{"compound": "mercury tin zinc telluride (HgSn₂ZnTe₄)", "space_group": "C2/m, no. 12", "method": "HSE", "V/N [Å^3/atom]": 29}
{"compound": "NbMoN", "space_group": "P4/nmm", "system": "+2% biaxial strain in the (001) plane", "method": "BLYP", "V/N [Å^3/atom]": 13}
{"compound": "gallium aluminum antimonide (GaAl₄Sb₅)", "space_group": "I-4m2, no. 119", "method": "r²SCAN", "V/N [Å^3/atom]": 29}
{"compound": "Sc-Au-Zn-Al compound ScAuZnAl", "space_group": "F-43m, no. 216", "method": "r²SCAN", "V/N [Å^3/atom]": 17}